Calculated properties

## IrO2 (space group No. 136), Ir-site Pt (Pt_Ir), site fraction 1/8
r2SCAN results
substitutional energy: 1.13 eV

## Ti3Sn (space group Pm-3m), Ta substituting for Sn, 1 in 8
BLYP results
electronic DOS in a window of about ±0.4 eV centered on the Fermi energy: 1.419 states/eV per atom

## cubic MoNiO6Sr2
MACE-MPA-0 (machine-learned potential) results
isotropic shear modulus μ (Hill approximation): 75.42 GPa
polycrystalline Young's modulus (Hill): 192.8 GPa
c11: 235.4 GPa
c12: 99.88 GPa
c44: 81.00 GPa
Voigt-Reuss-Hill Poisson ratio ν_VRH: 0.278

## orthorhombic Sb2Se3, Se-site I (I_Se) (3-fold site), site fraction 1/24
r2SCAN+rVV10 results
remark: doubtful: it includes the strain energy of another functional's geometry
substitutional energy: 0.32 eV

## Al3NbTi2 (space group No. 65)
GAM results
electronic DOS in a window of about ±0.4 eV centered on the Fermi energy: 0.705 states/eV per atom

## ordered ZrSe1.5Te0.5, neutral Se-site vacancy (V_Se) (site 3 of 3) in a sheet, 24-atom supercell, referenced to the pure elements
PBEsol results
ΔEf: 2.50 eV

## Ag2GeSTe2 (space group No. 36)
PBEsol results
bulk elastic modulus: 51 GPa

## AuHf2Ta (space group No. 123), (110) surface, d_slab = 4.7 Å
r2SCAN results
mean NN distance: 2.744 Å
film thickness (nucleus to nucleus): 2.436 Å
separation of the closest pair of atoms: 2.719 Å